crystal & symmetry & case & theory & theoretical bandgap energy [eV] \\
\hline
MgScGaSnN4 & Pm & +1.2% biaxial strain in the (100) plane & DFT-PBE & 1.1 \\